First-principles data

Calculations on thermal ALD of Rh on Rh(111) using sequential pulses of Rh(C2H4)2(acac), O3 and H2 (doses: 10 Pa for 2 s then 100 Pa for 10 s then 100 Pa for 10 s, with 5 s purges, acac: acetylacetonate) with a mean-field microkinetic model on rev-vdW-DF2 (worse than guessing on published processes) (remark: this model missed its lab check; the model has no sink for the precursor's carbon, so any that stays limits growth; no sign that the precursor is stable; the precursor may go on decomposing, so the real window may end far lower; the film may be impure) yield a highest temperature of the ALD window (scanned from 50 to 400 °C) of 400 °C.

Calculations on thermal ALD of Ru on Ru(10-15) from alternating pulses of (η5-C5H5)Ru(CO)2(C2H5) and HCOOH (doses: 10 Pa for 2 s then 100 Pa for 10 s, with 5 s purges) with a mean-field microkinetic model on RPBE//rev-vdW-DF2 (worse than guessing on published processes) (remark: this model missed its lab check; every site acts as a step edge in the model; the precursor already loosens a ligand as it lands; the model has no sink for the precursor's carbon, so any that stays limits growth; no sign that the precursor is stable) yield a highest temperature of the ALD window (scanned from 50 to 400 °C) of 400 °C.

With a mean-field microkinetic model on r2SCAN+rVV10//rev-vdW-DF2 (worse than guessing on published processes), we obtain for ABC-type thermal ALD of Ir on Ir(111) (A = Ir(EtCp)(chd), B = O2, C = H2) (doses: 10 Pa for 2 s then 100 Pa for 10 s then 100 Pa for 10 s, with 5 s purges, chd: 1,3-cyclohexadiene) (remark: this model missed its lab check; the model has no sink for the precursor's carbon, so any that stays limits growth; no sign that the precursor is stable) a highest temperature of the ALD window (scanned from 50 to 400 °C) of 400 °C.

Calculations on thermal ALD growth of Mo on the Mo(321) surface by alternating pulses of CpMo(η3-allyl)(CO)2 and O3 (doses: 10 Pa for 2 s then 100 Pa for 10 s, with 5 s purges) with a mean-field microkinetic model on rev-vdW-DF2 (worse than guessing on published processes) (remark: this model missed its lab check; every site acts as a step edge in the model; the precursor already loosens a ligand as it lands; the model has no sink for the precursor's carbon, so any that stays limits growth; no sign that the precursor is stable; saturation is unsure, as dense layers rebuild the surface; rests on which adsorbates are assumed to crowd each other; the precursor may go on decomposing, so the real window may end far lower; the film may be impure; by-products leave only because the model's crowding weakens their binding) yield a highest temperature of the ALD window (scanned from 50 to 400 °C) of 400 °C.